{"formula": "Li2BaCrO4", "sg": "I-42m", "case": "spins up-up-down-down", "xc": "PBEsol+U", "net moment [μB per atom]": 0.0}
{"formula": "PuI3", "sg": "P63/m", "xc": "SCAN+rVV10", "net moment [μB per atom]": 1.2}
{"formula": "Fe3Ni5", "sg": "R-3m", "case": "under biaxial strain of +1.6% in the (0001) plane", "xc": "PBEsol", "net moment [μB per atom]": 1.3}
{"formula": "FePt5", "sg": "C2/m", "case": "under biaxial strain of +2% in the (100) plane", "xc": "PBEsol", "net moment [μB per atom]": 0.8}
{"formula": "NpFe2Si2", "sg": "I4/mmm", "case": "biaxially strained by +4.5% in the (001) plane, cell otherwise fixed", "xc": "SCAN+rVV10", "remark": "doubtful", "net moment [μB per atom]": 0.1}
{"formula": "Mn6FeInO2", "sg": "Fm-3m", "case": "-1.2% biaxial strain in the (001) plane", "xc": "HSE06", "net moment [μB per atom]": 2.7}
{"formula": "LaPdMnGe2", "sg": "I-4m2", "case": "120° spin spiral", "xc": "WC", "net moment [μB per atom]": 0.0}
{"formula": "Mn2CoMg", "sg": "F-43m", "xc": "HSE06", "remark": "not the ground state", "net moment [μB per atom]": 2.3}
{"formula": "CrPSe3", "sg": "C2/m", "xc": "rev-vdW-DF2", "net moment [μB per atom]": 0.6}
{"formula": "IrNi5", "sg": "C2/m", "case": "+0.8% [001] uniaxial strain", "xc": "r2SCAN", "net moment [μB per atom]": 0.8}
{"formula": "FeCo3Ni4", "sg": "Immm", "case": "at the lattice parameters of FePt3Ni4", "xc": "vdW-DF2", "net moment [μB per atom]": 1.3}
{"formula": "CsVAs2O7", "sg": "C2", "case": "under biaxial strain of +1.5% in the (010) plane", "xc": "LAK", "net moment [μB per atom]": 0.2}
{"formula": "Ru2Ir9Co", "sg": "P4/mmm", "case": "pressure: 3 GPa", "xc": "LDA", "net moment [μB per atom]": 0.0}
{"formula": "NbAu2Co", "sg": "P4/mmm", "xc": "optB86b-vdW+SOC", "net moment [μB per atom]": 0.4}
{"formula": "TaMoCo5Ni", "sg": "P4/mmm", "xc": "LDA", "net moment [μB per atom]": 0.0}
{"formula": "UFe4Si4", "sg": "I4/m", "case": "+1.2% biaxial strain in the (001) plane", "xc": "r2SCAN", "remark": "not the ground state", "net moment [μB per atom]": 1.2}
{"formula": "YFeCo", "sg": "Imma", "xc": "GAM", "net moment [μB per atom]": 1.1}
{"formula": "MoAu2", "sg": "P6/mmm", "xc": "r2SCAN", "net moment [μB per atom]": 0.3}
{"formula": "Ba3Ni2O6", "sg": "I4/mmm", "case": "under biaxial strain of -2.4% in the (100) plane", "xc": "HSE06", "net moment [μB per atom]": 0.2}
{"formula": "Mg2LaSmCu4", "sg": "P-6m2", "case": "+0.5% [0001] uniaxial strain", "xc": "optB88-vdW+U", "net moment [μB per atom]": 0.8}
{"formula": "ordered Hf0.5Zr0.5Fe2", "sg": "F-43m", "case": "+1% [001] uniaxial strain", "xc": "PBEsol", "net moment [μB per atom]": 1.0}
{"formula": "Fe2CoAlC", "sg": "P4/mmm", "case": "pressure: 6 GPa", "xc": "rev-vdW-DF2+SOC", "net moment [μB per atom]": 0.1}
{"formula": "CuSnGeO5", "sg": "C2/c", "xc": "LDA", "net moment [μB per atom]": 0.1}
{"formula": "Cr4ZrSe8", "sg": "P-3m1", "case": "biaxially strained by +2.25% in the (0001) plane, cell otherwise fixed", "xc": "r2SCAN", "net moment [μB per atom]": 0.9}
{"formula": "GeCu2O4", "sg": "C2/c", "case": "-1% biaxial strain in the (110) plane", "xc": "HSE06", "net moment [μB per atom]": 0.0}
{"formula": "CdGd3O", "sg": "R-3m", "xc": "r2SCAN", "net moment [μB per atom]": 0.0}
{"formula": "Co8Ge", "sg": "I4/mmm", "xc": "OFR2", "net moment [μB per atom]": 1.3}
{"formula": "Ru7Co3", "sg": "P-6m2", "xc": "LDA", "remark": "doubtful", "net moment [μB per atom]": 0.3}
{"formula": "VCrPt6", "sg": "P4/mmm", "case": "biaxially strained by +1.5% in the (001) plane, cell otherwise fixed", "xc": "PBEsol", "net moment [μB per atom]": 0.5}
{"formula": "TiAg", "sg": "Pm-3m", "xc": "HSE06", "net moment [μB per atom]": 0.7}
{"formula": "Ti3Ru", "sg": "Fm-3m", "case": "pressure: 10 GPa", "xc": "HSE06", "net moment [μB per atom]": 0.8}
{"formula": "Sr8Ir4CoPd3", "sg": "R3m", "xc": "rVV10", "net moment [μB per atom]": 0.1}